Simulation summary

* Rb2LiGaSb2 (Ibam): hybrid DFT (HSE06) calculated E_g 1.09 eV
* Rb3Sc2PaTe6 (C2/m): r2SCAN+rVV10 calculated E_g 0.00 eV
* SmTe2 (P4/nmm): hybrid DFT (HSE06) (remark: 4f levels left out) calculated E_g 0.00 eV
* Fr2Tl3Sb (C2/c): DFT (r2SCAN) calculated E_g 0.00 eV
* NaLiBaSn (F-43m): hybrid DFT (HSE06) calculated E_g 0.00 eV
* Ba4InPu3O12 (Im-3m): DFT (r2SCAN) calculated E_g 0.00 eV
* C8H7N3O3 (Cc): hybrid DFT (HSE06) calculated E_g 2.72 eV
* Ba3Pd2Ga2 (Immm): DFT (r2SCAN) calculated E_g 0.00 eV
* V2Rh5Pt (Amm2): DFT (r2SCAN) calculated E_g 0.00 eV
* Na4Tl3InO8 (R-3m): DFT (r2SCAN) calculated E_g 1.28 eV
* Sr2YFeO5 (Cmc21): r2SCAN+U calculated E_g 3.15 eV
* SrZn2Ti2O7 (Imm2): hybrid DFT (HSE06) calculated E_g 4.17 eV
* BaMnPoO6 (P312): DFT (r2SCAN) calculated E_g 1.70 eV
* CaCuF6 (C2/m): hybrid DFT (HSE06) calculated E_g 1.87 eV
* Rb2LiLaBr6 (P21/c): hybrid DFT (HSE06) calculated E_g 5.65 eV
* C11H8Fe2O7S2 (P-1): r2SCAN+rVV10 calculated E_g 2.82 eV
* CsAgPdBr6 (P312): hybrid DFT (HSE06) calculated E_g 1.35 eV
* Ir2(SO4)3 (R-3): hybrid DFT (HSE06) calculated E_g 3.94 eV
* HfFe4Au (F-43m): DFT (r2SCAN) calculated E_g 0.00 eV
* Fe2NiB (Pnma): DFT (r2SCAN) calculated E_g 0.00 eV
* FrH2Cl3 (C2/c): hybrid DFT (HSE06) calculated E_g 6.56 eV
* Gd3Ni2Rh2Si4 (Immm): DFT (r2SCAN) calculated E_g 0.00 eV
* InSnTe3 (C2/m): hybrid DFT (HSE06) calculated E_g 0.00 eV
* IrPdIn2 (P4/mmm): DFT (r2SCAN) calculated E_g 0.00 eV
* SiTe2 (P21/c): hybrid DFT (HSE06) calculated E_g 1.35 eV
* MgAg9Ga2 (P4/mmm): DFT (r2SCAN) calculated E_g 0.00 eV
* Na3Pa2ZrTe6 (C2/m): r2SCAN+rVV10 calculated E_g 0.00 eV
* YNiIn2 (Cmcm): DFT (r2SCAN) calculated E_g 0.00 eV
* BaZnCr2O8 (R-3): DFT (r2SCAN) calculated E_g 2.91 eV
* ZnMnSn2O6 (R3): hybrid DFT (HSE06) calculated E_g 2.13 eV
* CeBr3Cl (Imma): r2SCAN+rVV10 calculated E_g 0.88 eV
* YCu3Pt4O12 (Im-3): DFT (r2SCAN) calculated E_g 0.00 eV